Simulation summary

Within r2SCAN+rVV10, PdCrSe3 in P-31m (remark: the magnetic order is undecided) is found to have a highest magnetic moment on any atom of 3.05 μ_B, a magnetic polarization J of 0.06 T, an absolute DOS spin polarization at E$_{F}$ of 23 % and a magnetic energy difference ΔE = E$_{other}$ − E$_{FM}$ (lowest-energy other order) of -108 meV per magnetic atom.

trigonal MoHf$_{3}$Mg in No. 143 was studied in r²SCAN, where its highest magnetic moment on any atom equals 0.19 μ_B, its magnetic polarization J equals 0.01 T, its absolute DOS spin polarization at E$_{F}$ equals 2 % and its magnetic energy difference ΔE = E$_{other}$ − E$_{FM}$ (lowest-energy other order) equals 13 meV per magnetic atom.

monoclinic Au$_{4}$Cu$_{2}$O$_{3}$ in No. 6 was studied in r²SCAN (remark: the magnetic order is undecided), where its highest magnetic moment on any atom equals 0.96 μ_B, its magnetic polarization J equals 0.19 T and its absolute DOS spin polarization at E$_{F}$ equals 5 %.

Within r²SCAN, orthorhombic GaCu$_{3}$O$_{6}$ in No. 33 is found to have a highest magnetic moment on any atom of 0.94 μ_B and a magnetic polarization J of 0.24 T.